According to r2SCAN meta-GGA, TiZn₃/GaSb (100) has an interfacial energy per unit area (γ_int) of 0.66 J/m². According to r2SCAN+rVV10 with HSE06 band edges, the PbTiO₃ (100) (Pm3̄m)/Cu₂WS₄ (001) (I4̄2m) heterointerface has a valence band offset Ev(film) − Ev(substrate) of 0.65 eV and a conduction band offset Ec(film) − Ec(substrate) of 1.06 eV. According to HSE06 hybrid DFT, substitutional Mg on the Si site at the GaP/Si(001) interface (impurity sheet density 1.69×10¹⁴ cm⁻²) has an interfacial segregation energy (Si bulk reference) of -1.54 eV and a shift in band alignment of GaP with respect to silicon of 0.48 eV. According to a dielectric-dependent hybrid + spin-orbit coupling, the CaZrO₃/LaₓBi₁₋ₓScO₃ (x = 0.5) heterojunction, pseudomorphic on La₀.₅Bi₀.₅ScO₃(001) has a valence band offset Ev(first layer) − Ev(second layer) of -1.278 eV, a calculated band gap of the first layer of 6.110 eV and a calculated band gap of the second layer of 3.841 eV. At the HSE06 + spin-orbit coupling level, the In₀.₁₈₇₅Al₀.₀₆₂₅Ga₀.₇₅N/AlₓGa₁₋ₓN (x = 0.375) heterojunction, pseudomorphic on GaN(0001) (remark: this method failed a lab check: barrier for holes) shows a valence band offset Ev(first layer) − Ev(second layer) of 0.389 eV. At the r2SCAN+rVV10 with HSE06 band edges level, the Ti₃Al (0001) (P6₃/mmc)/ScAlN₂ (100) (Pmc2₁) [wurtzite (11-20)] interface (remark: this method failed a lab check: a barrier's change between two metals on one substrate) shows an n-type Schottky barrier height of 1.31 eV and a p-type Schottky barrier height of 2.90 eV. At the r2SCAN+rVV10 level, a RuAl (110)/rock salt-structured CaO (001) stack (remark: this method failed a lab check: a work of adhesion's change between two substrates) shows a W_sep of 1.18 J/m², a work of adhesion (capped at twice the metal surface energy) of 1.18 J/m² and a wetting angle of 124 °. According to r2SCAN+rVV10 with HSE06 band edges, P-3m1 PtS2(0001) on P-62m CaAgP(0001) has a valence band offset Ev(film) − Ev(substrate) of -1.11 eV and a conduction band offset Ec(film) − Ec(substrate) of -0.05 eV. According to r2SCAN with HSE06 band edges, a crystalline Al₃Ti electrode on Al₂O₃ (remark: a learned potential made the glass; doubtful) has a p-type Schottky barrier height of 5.042 eV. According to r2SCAN+rVV10 with HSE06 band edges, the Lu (101̄1) (P6₃/mmc)/Y₂SiO₅ (101̄) (C2/c) interface (remark: this method failed a lab check: a barrier's change between two metals on one substrate) has an n-type Schottky barrier height of 1.44 eV and a p-type Schottky barrier height of 5.12 eV. According to r2SCAN+rVV10 with HSE06 band edges, I-42d CuBSe2(110) on P-421m AgYTe2(100) has a valence band offset Ev(film) − Ev(substrate) of 0.13 eV and a conduction band offset Ec(film) − Ec(substrate) of 1.03 eV. At the r2SCAN+rVV10 level, Ce(111) on LiCl(110) (rock salt structure) shows an interlayer distance at the interface of 2.66 Å. At the HSE06 + spin-orbit coupling level, the Hg₀.₂₅Cd₀.₇₅Se₀.₃₇₅Te₀.₆₂₅/Cd₀.₆₂₅Mg₀.₃₇₅Se₀.₀₆₂₅Te₀.₉₃₇₅ heterojunction, pseudomorphic on CdTe(001) shows a conduction band offset Ec(second layer) − Ec(first layer) of 0.899 eV, a valence band offset Ev(first layer) − Ev(second layer) of 0.225 eV, a calculated band gap of the first layer of 0.634 eV and a calculated band gap of the second layer of 1.759 eV. At the r2SCAN+rVV10 with HSE06 band edges level, P63mc AlN(10-10) on R-3m B6P(0001) shows a valence band offset Ev(film) − Ev(substrate) of -1.36 eV and a conduction band offset Ec(film) − Ec(substrate) of 1.08 eV. According to HSE06 + spin-orbit coupling, In0.75Ga0.25As0.5625Sb0.4375/GaSb on GaSb(001) has a conduction band offset Ec(second layer) − Ec(first layer) of 0.629 eV, a valence band offset Ev(first layer) − Ev(second layer) of -0.210 eV, a calculated band gap of the first layer of 0.170 eV and a calculated band gap of the second layer of 0.589 eV. According to r2SCAN+rVV10 with HSE06 band edges, an Al (111) contact to monolayer WSSe (Se side down) (remark: this method failed a lab check: a barrier's change between two contacts, against spectra) has an n-type Schottky barrier height of 0.883 eV and a p-type Schottky barrier height of 1.047 eV. At the r2SCAN+rVV10 level, a Ba₂NF (0001) (R3̄m)/InSe (0001) (P6̄m2) junction shows a W_sep of 0.45 J/m², a shortest interatomic distance across the interface of 3.11 Å and an interface dipole barrier of -1.57 eV. At the r2SCAN+rVV10 with HSE06 band edges level, the Nb₃B₂ (100) (P4/mbm)/KH (100) (Fm3̄m) interface (remark: this method failed a lab check: a barrier's change between two metals on one substrate) shows an n-type Schottky barrier height of 0.73 eV and a p-type Schottky barrier height of 3.77 eV. According to r2SCAN+rVV10, a LaMg₃ (100) (Fm3̄m)/YScO₃ (100) (Pnma) junction (remark: this method failed a lab check: work of separation) has a W_sep of 1.34 J/m². At the r2SCAN+rVV10 level, a TiTe₂ (0001) (P3̄m1)/Sc₂O₃ (110) (Ia3̄) junction (remark: this method failed a lab check: work of separation) shows a W_sep of 0.42 J/m². According to r2SCAN meta-GGA, a crystalline Pt₃Nb electrode on ZrO₂, interfacial oxygen 2 nm⁻² (remark: a learned potential made the glass) has a Φm,vac (separated metal slab) of 5.423 eV and an unrelaxed W_sep of 3.212 J/m². According to r2SCAN+rVV10 with HSE06 band edges, the YSi₂ (112̄0) (P6/mmm)/CaZn₂As₂ (0001) (P3̄m1) interface (remark: this method failed a lab check: a barrier's change between two metals on one substrate) has an n-type Schottky barrier height of 1.07 eV and a p-type Schottky barrier height of 0.15 eV. At the HSE06 hybrid DFT level, substitutional Se on the As site at the Pd(001)/GaAs(001) interface (impurity sheet density 1.56×10¹⁴ cm⁻²) (remark: a lone dopant may differ; an idealized interface; the same calculation in r2SCAN failed its lab check on Si and Ge) shows a Schottky barrier height for electrons of 0.57 eV and a SBH for holes of 0.78 eV. At the r2SCAN+rVV10 level, a Cu (111) (Fm3̄m)/Ga₂O₃ (0001) (R3̄c) junction shows a shortest interatomic distance across the interface of 2.29 Å and an interface dipole barrier of 0.08 eV. At the r2SCAN with HSE06 band edges level, VNi3 on diamond(111) (remark: this method failed its lab check) shows an n-type Schottky barrier height of 4.45 eV and a p-type Schottky barrier height of 0.85 eV. According to HSE06 with r2SCAN's spin-orbit shift, a bilayer with WTeSe on top of MoTe₂ has a calculated band gap of the bottom layer of 1.367 eV and a calculated band gap of the top layer of 1.493 eV. At the r2SCAN+rVV10 level, a Nb₃B₄ (001) (Immm)/BP (110) (F4̄3m) junction shows a shortest interatomic distance across the interface of 2.23 Å and an interface dipole barrier of -1.63 eV. According to r2SCAN+rVV10, an Ag (110) (Fm3̄m)/Sb₂Se₃ (100) (Pnma) junction (remark: this method failed a lab check: work of separation) has a W_sep of 0.76 J/m². According to r2SCAN with HSE06 band edges, RuO₂/GaP (110) (remark: this method failed a lab check: a barrier's change between two contacts on one III–V crystal; this method failed a lab check: a barrier's change between two nitrides or other such compounds on Si or Ge) has an n-type Schottky barrier height of 1.23 eV and a p-type Schottky barrier height of 1.01 eV. At the r2SCAN meta-GGA level, YZn/CdSe (101̄0) shows an interfacial energy per unit area (γ_int) of -2.09 J/m². At the r2SCAN+rVV10 level, a LaTe (100) (Fm3̄m)/Rb₃AuO (110) (Pm3̄m) junction (remark: this method failed a lab check: work of separation) shows a W_sep of 0.91 J/m². At the r2SCAN meta-GGA level, HfH2 on 6H-SiC(0001) shows an interfacial energy per unit area (γ_int) of 1.89 J/m².